Simulation summary

Formula, Symmetry, Case, Method, Remark, Result
HfZrO4, Pc, "vacancy of Hf next to a vacancy of O, an ordered alloy", PBE0, the host may rearrange around v_Hf–v_O(+1); the host may rearrange around v_Hf(-1); v_Hf can rearrange into a lower defect, pairing energy (energy released on pairing) for Va_Hf[-1] + Va_O[+2] ⇌ (Va_Hf–Va_O)[+1] 1.71 eV
m-zirconium(IV) oxide, -, calcium substituting for zirconium complexed with chlorine substituting for oxygen, PBE0, the host may rearrange around Ca_Zr–Cl_O(+3); Ca_Zr–Cl_O(+3) may not be converged; the host may rearrange around Ca_Zr(0); the host may rearrange around Cl_O(+3), pairing energy (energy released on pairing) for Ca_Zr[0] + Cl_O[+3] ⇌ (Ca_Zr–Cl_O)[+3] 0.87 eV
diamond cubic elemental silicon, -, aluminum–vacancy pair, DFT-HSE06, -, pairing energy (energy released on pairing) for Al_Si[-1] + Va_Si[+2] ⇌ (Al_Si–Va_Si)[+1] 1.63 eV; pairing energy (energy released on pairing) for Al_Si[-1] + Va_Si[+1] ⇌ (Al_Si–Va_Si)[0] 1.50 eV; pairing energy (energy released on pairing) for Al_Si[-1] + Va_Si[0] ⇌ (Al_Si–Va_Si)[-1] 1.24 eV; pairing energy (energy released on pairing) for Al_Si[-1] + Va_Si[-1] ⇌ (Al_Si–Va_Si)[-2] 1.08 eV
monoclinic hafnium(IV) oxide, P2_1/c, barium substituting for hafnium complexed with indium substituting for hafnium, DFT-HSE06, -, pairing energy (energy released on pairing) for Fermi level in the middle of the gap -0.12 eV; pairing energy (energy released on pairing) for Fermi level at the conduction band minimum -0.12 eV
4H-carborundum, -, boron substituting for carbon complexed with a vacant silicon site, DFT-HSE06, B_C–v_Si(-2) can rearrange into a lower defect; B_C–v_Si can rearrange into a lower defect; v_Si can rearrange into a lower defect, pairing energy (energy released on pairing) for B_C[-1] + Va_Si[-1] ⇌ (B_C–Va_Si)[-2] 0.36 eV
cubic diindium trioxide, -, gallium substituting for indium complexed with nitrogen substituting for oxygen, DFT-r2SCAN, -, pairing energy (energy released on pairing) for Ga_In[0] + N_O[+3] ⇌ (Ga_In–N_O)[+3] 0.89 eV; pairing energy (energy released on pairing) for Ga_In[0] + N_O[+2] ⇌ (Ga_In–N_O)[+2] 0.91 eV; pairing energy (energy released on pairing) for Ga_In[0] + N_O[+1] ⇌ (Ga_In–N_O)[+1] 0.56 eV; pairing energy (energy released on pairing) for Ga_In[0] + N_O[0] ⇌ (Ga_In–N_O)[0] 0.11 eV; pairing energy (energy released on pairing) for Ga_In[0] + N_O[-1] ⇌ (Ga_In–N_O)[-1] -0.01 eV
zinc-blende InP, F-43m, Cd on In's site next to a vacancy of P, DFT-HSE06, -, pairing energy (energy released on pairing) for Cd_In[-1] + Va_P[+3] ⇌ (Cd_In–Va_P)[+2] 1.26 eV; pairing energy (energy released on pairing) for Cd_In[-1] + Va_P[+1] ⇌ (Cd_In–Va_P)[0] 0.79 eV
theta-Al2O3, C2/m, Mg on Al's site next to a vacancy of O, DFT-HSE06, -, pairing energy (energy released on pairing) for Mg_Al[-1] + Va_O[+2] ⇌ (Mg_Al–Va_O)[+1] 1.30 eV; pairing energy (energy released on pairing) for Mg_Al[-1] + Va_O[0] ⇌ (Mg_Al–Va_O)[-1] 0.39 eV
InGaZnO4 (indium gallium zinc oxide), P2/m, "aluminum substituting for zinc complexed with silicon substituting for gallium, ordered alloy", DFT-r2SCAN, -, pairing energy (energy released on pairing) for Al_Zn[+1] + Si_Ga[+1] ⇌ (Al_Zn–Si_Ga)[+2] -0.24 eV
w-aluminium nitride, -, oxygen substituting for nitrogen complexed with oxygen substituting for nitrogen, PBE0, -, pairing energy (energy released on pairing) for O_N[+1] + O_N[+1] ⇌ (O_N–O_N)[+2] -0.56 eV; pairing energy (energy released on pairing) for O_N[-1] + O_N[+1] ⇌ (O_N–O_N)[0] 1.20 eV; pairing energy (energy released on pairing) for O_N[-1] + O_N[-1] ⇌ (O_N–O_N)[-2] 0.57 eV
C-type scandium sesquioxide, -, vacant oxygen site complexed with hydrogen at an interstitial site, DFT-HSE06, -, pairing energy (energy released on pairing) for Fermi level at the host's own trapped hole's level -0.35 eV; pairing energy (energy released on pairing) for Fermi level at the conduction band minimum 0.01 eV
hexagonal germanium(IV) oxide, -, phosphorus substituting for germanium complexed with a vacant oxygen site, DFT-HSE06, -, pairing energy (energy released on pairing) for P_Ge[+1] + Va_O[0] ⇌ (P_Ge–Va_O)[+1] -1.04 eV
α-quartz SiO2, P3221, N on O's site next to interstitial Li, DFT-HSE06, the host may rearrange around N_O–Li_i(-2); some electrons of N_O–Li_i(-2) may be the host's own; the host may rearrange around Li_i(-1), pairing energy (energy released on pairing) for N_O[-1] + Li_i[-1] ⇌ (N_O–Li_i)[-2] -0.11 eV
ZB gallium monoarsenide, -, sulfur substituting for arsenic complexed with a vacant arsenic site, DFT-HSE06, S_As–v_As can rearrange into a lower defect; v_As can rearrange into a lower defect, pairing energy (energy released on pairing) for Fermi level at the valence band maximum -0.21 eV
β-Si3N4, P63/m, O on N's site next to a vacancy of N, DFT-r2SCAN, the host may rearrange around O_N–v_N(-3); the host may rearrange around O_N(-1), pairing energy (energy released on pairing) for O_N[-1] + Va_N[-2] ⇌ (O_N–Va_N)[-3] 1.03 eV
rutile SnO2, P42/mnm, N on O's site next to Nb on Sn's site, PBE0, N_O–Nb_Sn(+6) may not be converged; the host may rearrange around N_O–Nb_Sn(+6); N_O(+5) can rearrange into a lower defect; N_O(+5) may not be converged; the host may rearrange around N_O(+5), pairing energy (energy released on pairing) for N_O[+5] + Nb_Sn[+1] ⇌ (N_O–Nb_Sn)[+6] -0.27 eV